First-principles data

| Crystal | Symmetry | System | Method | Remark | Defect formation energy [eV] |
|---|---|---|---|---|---|
| N$_{5}$Ta$_{4}$V | P$\bar{6}$m2 | neutral missing tantalum atom (Va$_{Ta}$) (site 2 of 2), relative to the pure elements, supercell of 40 atoms | r2SCAN+D3(BJ) | - | 4.05 |
| Pd6InSb | P4/mmm | neutral In-on-Sb antisite, 32-atom cell, from the pure elements | DFT (PBEsol) | - | 0.13 |
| V6IrAl | Pm-3 | neutral Ir-on-Al antisite, 32-atom cell, from the pure elements | MACE-MPA-0 (machine-learned potential) | - | -1.27 |
| CuIn$_{3}$La$_{3}$Rh$_{2}$ | P31m | neutral copper antisite on the indium site (Cu$_{In}$), relative to the pure elements, supercell of 27 atoms | DFT (PBEsol) | - | 1.16 |
| Pb$_{4}$S$_{3}$Se | Cmmm | neutral sulfur antisite on the lead site (S$_{Pb}$) (next to 4 S and 2 Se), relative to the pure elements, supercell of 32 atoms | PET-OMat-S (machine-learned potential) | - | 2.57 |
| Br$_{2}$HK | P6$_{3}$/mmc | neutral missing bromine atom (V$_{Br}$), relative to the pure elements, supercell of 32 atoms | DFT (PBEsol) | - | 3.49 |
| Pt5Zn3 | Cmmm | neutral Zn vacancy (next to 10 Pt and 2 Zn), 32-atom cell, Pt-rich | MACE-MPA-0 (machine-learned potential) | - | 0.86 |
| InSbGeTe4 | R3m | neutral Sb vacancy, 28-atom cell, from the pure elements | DFT (LDA) | doubtful: it includes the strain energy of another functional's geometry | 2.01 |
| C$_{6}$NbTa$_{4}$Ti | P3m1 | neutral missing carbon atom (V$_{C}$) (site 1 of 6), relative to the pure elements, supercell of 48 atoms | hybrid DFT (HSE06) | doubtful: it includes the strain energy of another functional's geometry | 0.74 |
| PbCd5S2Se4 | Cm | neutral Cd vacancy (site 2 of 5), 36-atom cell, from the pure elements | GAM | doubtful: it includes the strain energy of another functional's geometry | 1.15 |
| AgAu$_{3}$ | Cmmm | neutral missing gold atom (V$_{Au}$) (next to 4 Ag and 8 Au), 32-atom supercell, Au-rich conditions | WC | doubtful: it includes the strain energy of another functional's geometry | 1.21 |
| C$_{3}$Ge$_{3}$Si$_{4}$ | Cm | neutral missing germanium atom (V$_{Ge}$) (next to 4 Si), relative to the pure elements, supercell of 30 atoms | DFT (PBEsol) | doubtful: two programs disagree under PBEsol | -0.36 |
| N$_{8}$TiZr$_{7}$ | P4/mmm | neutral missing zirconium atom (V$_{Zr}$) (site 1 of 3), relative to the pure elements, supercell of 32 atoms | hybrid DFT (HSE06) | doubtful: it includes the strain energy of another functional's geometry | 3.33 |
| BiPdS | P2$_{1}$3 | neutral missing palladium atom (V$_{Pd}$), relative to the pure elements, supercell of 24 atoms | DFT (PBEsol) | - | 1.12 |
| AlHf$_{2}$Mn$_{8}$Nb | P3m1 | neutral aluminum antisite on the manganese site (Al$_{Mn}$) (next to 6 Mn), relative to the pure elements, supercell of 36 atoms | DFT (PBEsol) | - | 0.22 |
| Ti6PtAu | Pm-3 | neutral Au vacancy, 32-atom cell, from the pure elements | hybrid DFT (HSE06) | doubtful: it includes the strain energy of another functional's geometry | 4.12 |